First-principles data

[LDA] Sc2YAl2N5 (space group R3m), (0001) in-plane biaxial strain of -1.5%: atomic volume = 10.2 Å³ per atom
[SevenNet-0 (machine-learned potential)] Ir2CrGaO8 (space group Immm): polycrystalline transverse sound velocity = 2.987 km/s, ΘD (elastic) = 450.6 K